DFT results

Mg$_{2}$HgZn$_{2}$Se$_{5}$ in Cm, no. 8 / r2SCAN+rVV10 / net magnetization 0.00 Bohr magnetons per atom
Ga$_{3}$O$_{3}$(PO$_{4}$) in R3m, no. 160 / DFT-HSE06 / net magnetization 0.00 Bohr magnetons per atom